orthorhombic LaPt<sub>4</sub>Zn [#65] by r2SCAN -> 11 component of the elastic stiffness tensor in Voigt notation 261 GPa, 12 component of the elastic stiffness tensor in Voigt notation 120 GPa, 13 component of the elastic stiffness tensor in Voigt notation 126 GPa, 22 component of the elastic stiffness tensor in Voigt notation 243 GPa, 23 component of the elastic stiffness tensor in Voigt notation 114 GPa, 33 component of the elastic stiffness tensor in Voigt notation 303 GPa
monoclinic SrPd<sub>2</sub>S<sub>4</sub> [#11] by r2SCAN -> 11 component of the elastic stiffness tensor in Voigt notation 80.6 GPa, 12 component of the elastic stiffness tensor in Voigt notation 46.5 GPa, 13 component of the elastic stiffness tensor in Voigt notation 47.9 GPa, 22 component of the elastic stiffness tensor in Voigt notation 95.9 GPa, 23 component of the elastic stiffness tensor in Voigt notation 36.8 GPa, 33 component of the elastic stiffness tensor in Voigt notation 71.6 GPa
triclinic CaBi<sub>6</sub>V<sub>4</sub>O<sub>20</sub> [#2] by r2SCAN -> 45 component of the elastic stiffness tensor in Voigt notation 10.3 GPa, 46 component of the elastic stiffness tensor in Voigt notation 3.0 GPa, 56 component of the elastic stiffness tensor in Voigt notation 7.4 GPa
monoclinic TlAuCl<sub>4</sub> [#15] by r²SCAN+rVV10 -> 44 component of the elastic stiffness tensor in Voigt notation 13.2 GPa, 55 component of the elastic stiffness tensor in Voigt notation 5.0 GPa, 66 component of the elastic stiffness tensor in Voigt notation 4.8 GPa, 15 component of the elastic stiffness tensor in Voigt notation 1.7 GPa, 25 component of the elastic stiffness tensor in Voigt notation 1.2 GPa, 35 component of the elastic stiffness tensor in Voigt notation -1.4 GPa
orthorhombic RhNbO<sub>4</sub> [#65] by r2SCAN -> 11 component of the elastic stiffness tensor in Voigt notation 512 GPa, 12 component of the elastic stiffness tensor in Voigt notation 34.9 GPa, 13 component of the elastic stiffness tensor in Voigt notation 195 GPa, 22 component of the elastic stiffness tensor in Voigt notation 469 GPa, 23 component of the elastic stiffness tensor in Voigt notation 159 GPa, 33 component of the elastic stiffness tensor in Voigt notation 510 GPa
orthorhombic ScMg<sub>2</sub>Cu [#63] by r2SCAN -> 44 component of the elastic stiffness tensor in Voigt notation 40.5 GPa, 55 component of the elastic stiffness tensor in Voigt notation 64.1 GPa, 66 component of the elastic stiffness tensor in Voigt notation 36.0 GPa
hexagonal LaHTe [#187] by r2SCAN -> 11 component of the elastic stiffness tensor in Voigt notation 118 GPa, 12 component of the elastic stiffness tensor in Voigt notation 36.0 GPa, 13 component of the elastic stiffness tensor in Voigt notation 33.9 GPa, 33 component of the elastic stiffness tensor in Voigt notation 128 GPa, 44 component of the elastic stiffness tensor in Voigt notation 47.1 GPa
triclinic C<sub>12</sub>H<sub>10</sub>Cl<sub>2</sub>HgN<sub>4</sub> [#2] by r²SCAN+rVV10 -> 44 component of the elastic stiffness tensor in Voigt notation 5.7 GPa, 55 component of the elastic stiffness tensor in Voigt notation 7.9 GPa, 66 component of the elastic stiffness tensor in Voigt notation 8.1 GPa, 14 component of the elastic stiffness tensor in Voigt notation -0.4 GPa, 15 component of the elastic stiffness tensor in Voigt notation 4.2 GPa, 16 component of the elastic stiffness tensor in Voigt notation -0.6 GPa